Calculated properties

interstitial H in amorphous InGaZnO4 of low density (5.24 g/cm³), mean over sites by HSE06 (relaxed in HSE06) (remark: a learned potential made the glass; not checked against measurements; the RPA puts such levels lower in energy) → level depth EC − ε(+1/-1) with charge -1 limited to the hydride form -0.71 eV